Computed values

ωB97M-V//r2SCAN+rVV10 predicts that the reaction O-H* + MoCp2H2 → O-MoH2(C5H5)* + CpH (MoCp2H2 = bis(cyclopentadienyl)dihydridomolybdenum) on amorphous SiO₂ with 4.1 OH per 100 Å² of surface (A = 1.45 nm² per cell) (remark: not checked against measurements; one patch of a glass that a learned potential made; the reference surface relaxed to a lower form; the slab has a lower form) has a reaction energy (from the separated reactants to the adsorbed products) of -0.29 eV, a reaction energy (from the separated reactants to the separated products) of 1.22 eV and a desorption energy of the gaseous product of 1.51 eV.

transition-state theory on r2SCAN+rVV10 predicts that the reaction Si-O + NH3 → Si-NH2 + H-O of one molecule with one Si-O bond in amorphous MgSiO3 (at one 1.63 Å bond picked as typical, with the attacked Si bonded to 4 O, and the leaving O to 2 Si at an angle of 125° to the bond) (remark: not checked against measurements; a learned potential made the glass; other bonds change too; may be several orders of magnitude too high; the search is unsure in glasses with a metal; includes the molecule's move from another atom, where it may react more easily; rough, as the saddle's unstable mode wasn't resolved; no tunnelling or back reaction) has a log10 of the rate constant in s⁻¹ (once the molecule is beside the bond, 25 °C) of -51.3.

r2SCAN ΔSCF on r2SCAN+rVV10 geometries predicts that a Cl atom (in Cl3Zr; bonded to Zr; one of 3 alike) of the adsorbed product of the step Si-H* + ZrCl4 → Si-ZrCl3* + HCl on H/Si(100)-(2×1) (1 ML, one H per dimer atom) (adsorption density 0.85 nm⁻²) (remark: its lab check passed, but had no case like this; the product may have lower forms) has a core-level Cl 2p3/2 binding energy (from the vacuum level of the adsorbate-free surface, calibrated to one measured line) of 204.18 eV.

r2SCAN gives an isolated [110] wire in vacuum, 0.41 nm in diameter, of TaP in I4₁md (wire stoichiometry Ta₂P₂, 4 atoms in the 1D unit cell) a share of the bulk's bonds lost in the ideal cut (bonds of up to 3.03 Å) of 50 % and a share of undercoordinated atoms in the ideal cut of 100 %.

LC-ωPBE-D3(BJ)/SMD//B3LYP-D4 gives the aqueous GeH(GeH₃)₂–H + F⁻ reaction (Ge–H scission, cluster model of germanium) (no further explicit waters, etchant at 1 mol/L, direct path with no adduct) (remark: this method missed its lab check; no saddle was found, so a constrained structure stands in for it; in ωB97M-V/SMD it lies below a neighboring minimum, so is no barrier from that side; with so few waters the separated reactants lie too high, so the etchant seems too reactive) a Gibbs energy of the transition state relative to the separated reactants (Ge-F forms and Ge-H breaks, 25 °C) of 121.9 kJ/mol.

PBEsol ΔSCF on r2SCAN+rVV10 geometries predicts that a C atom (in C6H18N3Ti; bonded to 3 H and N; one of 6 alike) of the adsorbed product of the step Ti(NMe2)4 → Ti(NMe2)3* + NMe2* on Ru(0001) slab with an ordered (2×2) overlayer of O adatoms in threefold hcp positions (¼ monolayer) (adsorption density 0.99 nm⁻²) (remark: not checked against measurements; the product may have lower forms; the hole is probably overscreened in this small cell; a charge-transfer final state, so the main line may lie higher) has a core-level C 1s binding-energy shift (relative to C bonded to 3 H and N in gaseous Ti(NMe2)4, after adding the adsorbate-free surface's work function) of 0.41 eV.

rev-vdW-DF2 gives the reaction CH4* → CH3* + H* on Ni/Si-terminated NiSi(010) (axes b < a < c) a C-H distance in the transition state (breaking bond) of 1.77 Å, a magnitude of the transition state's imaginary frequency (rigid slab) of 526 cm-1, a net Bader charge on the adsorbate in the transition state of -0.21 e and a zero-point correction to the forward barrier of -0.11 eV.

transition-state theory on r2SCAN+rVV10 (no better than guessing on published processes) predicts that the initial uptake of bis(ethylcyclopentadienyl)ruthenium after the inhibitor ethanol (100 Pa; a layer with a one-molecule gap in each cell wherever it stays) on Cu2O(100) with 5.6 bridging OH per nm² (a model of copper's native oxide) versus methylated amorphous SiO2 (a model of SiOCH), with 2.8 Si-CH3 and 1.4 OH per nm² (precursor at 10 Pa) (remark: this method missed its lab check on sticking probabilities; first steps on ideal surfaces, not a film's selectivity; one patch of a glass that a learned potential made; the slab may have a lower form; this approach missed its lab check on selectivity; uptake on SiOCH is rough; uptake on oxidised Cu is rough) has a log10 of the uptake rate on oxidised Cu over that on SiOCH (250 °C) of 3.8 and a log10 of the uptake rate on oxidised Cu over that on SiOCH (350 °C) of 2.5.

HISS predicts that H at an interstitial site in amorphous In-Ga oxide (In:Ga = 1:1 at. ratio) (averaged over sites, E_F = CBM, ½H₂ reference) (remark: a learned potential made the glass; not checked against measurements; some of its traps are shallow in r2SCAN, and may ionise in a larger cell) has a formation energy (charge -1) of 0.49 eV.

rev-vdW-DF2 predicts that an adsorbed O atom on the Si-terminated PtSi(011) surface (axes b < a < c) (remark: this method missed its lab check; the surface itself rearranges) has a formation energy (against H2O(g) and H2(g)) of -0.41 eV.

optB88-vdW//r2SCAN+rVV10 predicts that MoCl5 adsorbed on a full inhibitor layer of (dimethylamino)trimethylsilane (bound by SiMe3(NMe2) → SiC4H12N* + CH3*; 0.9 per nm²) on amorphous Al₂O₃ with no terminating surface groups (A = 1.11 nm² per cell) (remark: not checked against measurements; includes a rearrangement of the surface; one patch of a glass that a learned potential made) has a molecular adsorption energy (negative if bound) of -1.61 eV.

r2SCAN+rVV10 gives the reaction Hf(NMe2)4 → C8H23HfN4* + H* (by C-H scission; Hf(NMe2)4 = tetrakis(dimethylamido)hafnium) at a full inhibitor layer of diethyl sulfide (bound by Et2S → C4H9S* + ½ H2; 2.7 per nm²) on bare Cu(111) surface (A = 1.48 nm² per cell) (remark: the inhibitors move aside, over an unknown barrier) a Bader charge of the reacting Cu atom at the transition state of 0.06 e, a Bader charge of the reacting C atom at the transition state of 0.53 e and a Bader charge of the reacting H atom at the transition state of -0.26 e.